Computed values

MoRu₅Si₄ (P4/mmm) / HSE06 / bulk modulus B: 299 GPa
MgLa₂SiO₆ (R-3) / PBEsol / theoretical smallest direct gap: 4.177 eV
NaF₅ (I4₁/amd), at 10 gigapascals / PBEsol / mean atomic volume: 10.8 A^3/atom
Pd₂Se (P6₃/mmc) / optB88-vdW / DOS within ~0.2 eV of E_F: 0.573 states/eV per atom